We ran r2SCAN meta-GGA on HfMo2O6 in P21/c and found that its net magnetic moment μ is 0.0 μB/atom.
When Au2O3Se3S in P21/c is calculated with r2SCAN+rVV10, the net magnetic moment μ is 0.0 μB/atom.
We ran r2SCAN meta-GGA on CoN4NbSr3 in P212121 (remark: the magnetic order is undecided) and found that its net magnetic moment μ is 0.2 μB/atom.
When Sn3O5 in P21/c is calculated with r2SCAN+rVV10, the net magnetic moment μ is 0.0 μB/atom.
We ran r2SCAN meta-GGA on CuIn5Sr in P21/m and found that its net magnetic moment μ is 0.0 μB/atom.
When YC3N5 in P21/c is calculated with r2SCAN meta-GGA, the net magnetic moment μ is 0.0 μB/atom.
We ran r2SCAN+rVV10 on cesium oxide in P-3m1 and found that its net magnetic moment μ is 0.0 μB/atom.
When AlSc2Ti in Pbcm is calculated with r2SCAN meta-GGA, the net magnetic moment μ is 0.0 μB/atom.
When Co2InNi3 in P-3m1 is calculated with r2SCAN meta-GGA (remark: the magnetic order is undecided), the net magnetic moment μ is 0.8 μB/atom.
We ran r2SCAN meta-GGA on MoO6RuSc in P-421m and found that its net magnetic moment μ is 0.0 μB/atom.
We ran r2SCAN+rVV10 on Cs8AuIn8Ga3 in R-3c and found that its net magnetic moment μ is 0.0 μB/atom.
When CsFeO2 in P6322 is calculated with r2SCAN+U, the net magnetic moment μ is 0.0 μB/atom.
We ran r2SCAN meta-GGA on Sc3MoN5 in P2/m and found that its net magnetic moment μ is 0.0 μB/atom.
We ran r2SCAN+rVV10 on As3Mn3Mo in C2/m and found that its net magnetic moment μ is 1.1 μB/atom.
When NbPt3Si in P4/nmm is calculated with r2SCAN meta-GGA, the net magnetic moment μ is 0.0 μB/atom.
When Ag3K4NiTe4 in P-42m is calculated with r2SCAN meta-GGA (remark: the magnetic order is undecided), the net magnetic moment μ is 0.0 μB/atom.
We ran r2SCAN meta-GGA on Ir2MgRhZn6 in Cmmm and found that its net magnetic moment μ is 0.0 μB/atom.
We ran r2SCAN meta-GGA on Nb5MoSb2 in P42/mcm and found that its net magnetic moment μ is 0.0 μB/atom.
When HMn2Pd2 in Cmce is calculated with r2SCAN meta-GGA, the net magnetic moment μ is 0.0 μB/atom.
We ran r2SCAN+U on Ni2O4Zn in I41/amd (remark: the magnetic order is undecided) and found that its net magnetic moment μ is 0.3 μB/atom.
We ran r2SCAN+rVV10 on selenium in R-3 and found that its net magnetic moment μ is 0.0 μB/atom.
We ran r2SCAN meta-GGA on NaNbO6Rh2 in Pnma and found that its net magnetic moment μ is 0.0 μB/atom.
We ran r2SCAN meta-GGA on Na8Sn4O11 in P1 and found that its net magnetic moment μ is 0.0 μB/atom.
When F4InTi in Cmcm is calculated with r2SCAN+U (remark: the magnetic order is undecided), the net magnetic moment μ is 0.2 μB/atom.